DFT results

r²SCAN+rVV10 gives monoclinic MnAlTe4 (P2/m, monoclinic) a Mn 3d electron count per atom (filled states) of 5.5, a mean energy of the filled manganese 3d states measured from the Fermi level of -3.24 eV, an Al 3p electron count per atom (filled states) of 2.0, a Te 5s electron count per atom (filled states) of 1.8, a mean energy of the filled tellurium 5s states measured from the Fermi level of -10.98 eV and a Te 5p electron count per atom (filled states) of 4.3.
r2SCAN gives orthorhombic ScRhGe (Ima2, orthorhombic) a Sc 3d electron count per atom (filled states) of 1.8, a mean energy of the filled scandium 3d states measured from the Fermi level of -2.23 eV, a Rh 4d electron count per atom (filled states) of 8.3, a mean energy of the filled rhodium 4d states measured from the Fermi level of -2.83 eV, a Ge 4s electron count per atom (filled states) of 1.4 and a mean energy of the filled germanium 4s states measured from the Fermi level of -9.31 eV.
r²SCAN+rVV10 predicts that orthorhombic PtSbTe (Pmn2_1, orthorhombic) has a Te 5s electron count per atom (filled states) of 1.9, a mean energy of the filled tellurium 5s states measured from the Fermi level of -12.33 eV, a Te 5p electron count per atom (filled states) of 4.1 and a mean energy of the filled tellurium 5p states measured from the Fermi level of -4.22 eV.
r2SCAN predicts that Fr2Tl3Pb (C2/c) has a Pb 6p electron count per atom (filled states) of 2.6 and a mean energy of the filled lead 6p states measured from the Fermi level of -1.78 eV.